| Formula | Symmetry | observed | Method | net magnetic moment μ [μB per atom] |
|---|---|---|---|---|
| NaRuCl6 | R-3m | - | r²SCAN+rVV10 | 0.00 |
| Na2Pb3NpS6 | C2/m, no. 12 | - | r²SCAN+rVV10 | 0.00 |
| MnFeO(BO3) | Pnma, no. 62 | - | r²SCAN+U | 0.00 |
| Y3ScRu8 | R3m | - | r²SCAN | 0.12 |
| Ti5RhZn4 | P4/mmm, no. 123 | - | r²SCAN | 0.00 |
| Ti5Ta2Nb4 | C2/m | - | r²SCAN | 0.00 |
| Li2Mn3CrO8 | C2/m, no. 12 | - | r²SCAN+U | 0.50 |
| Na6NiBr6Cl2 | Fm-3m, no. 225 | - | r²SCAN+U+rVV10 | 0.00 |
| Na3Ba2US6 | C2/m, no. 12 | - | r²SCAN+rVV10 | 0.00 |
| Fe4Rh3 | I4/mmm, no. 139 | - | r²SCAN | 2.17 |
| Cs2IrBr4Cl2 | I4/mmm, no. 139 | - | r²SCAN+rVV10 | 0.11 |
| ZrNb3Co8 | P3m1, no. 156 | - | r²SCAN | 1.01 |
| Ca2MnAl2Si4BO16 | P-1, no. 2 | - | r²SCAN+U | 0.00 |
| KCaCrF6 | P-31c, no. 163 | - | r²SCAN+U | 0.33 |
| quadruple perovskite strontium copper titanate | - | - | r²SCAN+U | 0.00 |
| La2CuSnO6 | P21/m | - | r²SCAN | 0.00 |
| Na3U3SnS8 | R-3m | - | r²SCAN | 0.47 |
| Fr4AmO5 | C2, no. 5 | - | r²SCAN | 0.00 |
| LiCu(SO4)(OH) | P2_1/m, no. 11 | - | r²SCAN+U | 0.11 |
| Sc6ZnAs2 | P-62m, no. 189 | - | r²SCAN | 0.69 |
| Ba2Fe4CP3 | Amm2, no. 38 | - | r²SCAN | 0.00 |
| Ti2VRh5 | Pbam, no. 55 | - | r²SCAN | 0.00 |
| TlNpSbO6 | Imma, no. 74 | - | r²SCAN+U | 0.00 |
| NiPt | P2/m, no. 10 | NiPt (disordered, Fm-3m): saturation moment per atom 0.25 μB (disordered, vibrating sample magnetometer) | r²SCAN | 0.59 |